First-principles data

The Te_Se defect (site 2 of 5) in Cd2Hg8S5Se5 (space group P1, #1) (1 in 10) was studied in PBE0, where its computed largest energy gap near the Fermi level equals 0.910 eV and its computed HOMO-LUMO energy gap ΔE_HL equals 0.910 eV.
The (100) surface of SnGe3 (space group C2) (4.2 Å film, hydrogen-capped) was studied in HSE06, where its computed min. direct gap equals 2.594 eV.
PtCu6 (space group R-3m) was studied in PBEsol, where its lowest zone-center optical phonon frequency (negative if imaginary) equals 91.65 cm-1.
a (010)-oriented Fe2Pt2PdNi surface (space group Cm, #8) (7.6 Å film) was studied in r2SCAN, where its computed band gap equals 0.0 eV.
A neutral Zr vacancy in Zr2MoB6 (space group P6/mmm) (27-atom cell) was studied in r2SCAN, where its avg. 1NN radial relaxation around the defect (+ outward, − inward) equals -0.029 Å and its largest displacement magnitude among host-lattice atoms equals 0.040 Å.
The (001) surface of Mo2IrNiGe2 (space group P-4m2) (18.9 Å film) was studied in r2SCAN+rVV10, where its γ_surf equals 1.7 J m⁻².
Y2ScHf3Ir6 (space group Immm, #71) was studied in r2SCAN, where its density of states N(E) averaged over approximately E_F ± 0.4 eV equals 0.595 states/eV per atom, its VRH shear modulus G equals 38.33 GPa, its Hill-averaged Young's modulus equals 107.3 GPa, its ΔH_mix relative to ScHfIr2 (I4/mmm) and YHfIr2 (I4/mmm) equals 4.639 meV atom⁻¹, its Poisson's ratio from the Hill-averaged bulk and shear moduli equals 0.400 and its longitudinal wave velocity of the polycrystalline aggregate equals 3.956 km/s.
a (101)-oriented CaFe2Si2 surface (space group I4/mmm, #139) (7.2 Å film) was studied in r2SCAN, where its magnetic moment equals 0.8 μB per atom.
Within r2SCAN, Cs2BeO2 (space group C2/m, #12) is found to have a directionally averaged hole effective mass (harmonic mean) of 4.298 m0.
Within DD-RSH-CAM, Ba4BiI5 (space group Immm, #71) is found to have a computed largest energy gap near the Fermi level of 2.382 eV and a computed HOMO-LUMO energy gap ΔE_HL of 2.382 eV.
Within PBEsol, a (110)-oriented ordered Mg0.8Zn0.2Ag surface (space group P4/mmm, #123) (9.2 Å film) (remark: doubtful) is found to have a density of states N(E) averaged over approximately E_F ± 0.2 eV of 0.374 states/eV per atom.
Within DSH, the As_Te defect (site 2 of 3) in Mg3Cd2ZnTe6 (space group P-4m2, #115) (1 in 24) (remark: doubtful) is found to have a computed largest energy gap near the Fermi level of 1.859 eV, a net spin magnetic moment per cell of 1 μ_B and a largest local spin magnetic moment μ_spin of 0.343 μ_B.